## Ra2CdAs2 (space group Cmc21)
r2SCAN+rVV10 shifted to the HSE06 gap results
a-axis refractive index at 589 nm: 3.88
refractive index for 589 nm light polarised parallel to the b-axis: 3.54
refractive index n_c at 589 nm: 3.66

## monoclinic K2MnBr4 (space group #11)
r2SCAN+U+rVV10 shifted to the HSE06 gap results
refractive index for 589 nm light polarised parallel to the b-axis: 1.73
index of refraction at 589 nm along a principal axis tilted 25° from a: 1.74
n(589 nm) at 43° from c: 1.74

## MnSiO3 (space group C2/c)
r2SCAN+U shifted to the HSE06 gap results
index of refraction at 589 nm along a principal axis tilted 19° from a: 1.72
refractive index for 589 nm light polarised parallel to the b-axis: 1.73
n(589 nm) at 38° from c: 1.75
experiment: MnSiO3 (rhodonite, P-1): refractive index 1.73 (at 589 nm, anisotropic crystal)

## trigonal RbNaFe2I8 (space group #147)
r2SCAN+U+rVV10 shifted to the HSE06 gap results
RI at 589 nm (polarization ⊥ c): 2.39
refractive index n_c at 589 nm: 2.37

## monoclinic PbAs2O4 (space group #14)
r2SCAN shifted to the HSE06 gap results
n(589 nm) at 42° from c: 2.03
index of refraction at 589 nm along a principal axis tilted 18° from a: 2.08
refractive index for 589 nm light polarised parallel to the b-axis: 2.09

## tetragonal Rb4Ru2OCl10 (space group #139)
r2SCAN+rVV10 shifted to the HSE06 gap results
RI at 589 nm (polarization ⊥ c): 1.91
refractive index n_c at 589 nm: 5.18

## triclinic InAlSe2 (space group #2)
r2SCAN+rVV10 shifted to the HSE06 gap results
refractive index n at 6° from [010] (λ = 589 nm): 3.14
index of refraction at 589 nm along a principal axis tilted 32° from a: 3.27
refractive index at 589 nm nearly normal to the ab plane: 3.33

## monoclinic Rb3Cu2CoF9 (space group #8)
r2SCAN+U shifted to the HSE06 gap results
n(589 nm) at 20° from c: 1.65
refractive index for 589 nm light polarised parallel to the b-axis: 1.66
index of refraction at 589 nm along a principal axis tilted 19° from a: 1.66

## Cs2Co3ScF12 (space group P-1)
r2SCAN+U shifted to the HSE06 gap results
n(589 nm) at 36° from c: 1.52
index of refraction at 589 nm for light polarized almost perpendicular to the ac-plane: 1.53
index of refraction at 589 nm along a principal axis tilted 6° from a: 1.71

## Sr2Ir(OH)8 (space group P21/c)
r2SCAN shifted to the HSE06 gap results
refractive index at 589 nm nearly normal to the ab plane: 1.81
refractive index for 589 nm light polarised parallel to the b-axis: 1.84
index of refraction at 589 nm along a principal axis tilted 6° from a: 1.96

## C32H30Cu2N6O6 (space group P-1)
r2SCAN+rVV10 shifted to the HSE06 gap results
index of refraction at 589 nm along a principal axis tilted 22° from a: 1.52
n(589 nm) at 29° from c: 1.88
refractive index n at 55° from [010] (λ = 589 nm): 1.91

## Na2NiCl2F2 (space group C2/m)
r2SCAN+U shifted to the HSE06 gap results
index of refraction at 589 nm along a principal axis tilted 57° from a: 1.57
n(589 nm) at 27° from c: 1.65
refractive index for 589 nm light polarised parallel to the b-axis: 1.67

## triclinic C16H12FNO5S (space group #2)
r2SCAN+rVV10 shifted to the HSE06 gap results
refractive index n at 53° from [010] (λ = 589 nm): 1.65
refractive index n at 38° from [010] (λ = 589 nm): 1.79
index of refraction at 589 nm along a principal axis tilted 33° from a: 1.87

## C9H13CuIN9S3 (space group P-1)
r2SCAN+rVV10 shifted to the HSE06 gap results
index of refraction at 589 nm along a principal axis tilted 30° from a: 1.89
n(589 nm) at 33° from c: 2.01
refractive index n at 23° from [010] (λ = 589 nm): 2.09

## 4H-ZnS (space group #186)
r2SCAN shifted to the HSE06 gap results
RI at 589 nm (polarization ⊥ c): 2.37
refractive index n_c at 589 nm: 2.38
experiment: ZnS (wurtzite, P63mc): refractive index 2.26 (at 2000 nm, in the basal plane), refractive index 2.378 (at 589 nm, along c)

## rhombohedral BaCm(CO3)2F (space group #166)
r2SCAN shifted to the HSE06 gap results
RI at 589 nm (polarization ⊥ c): 1.79
refractive index n_c at 589 nm: 1.65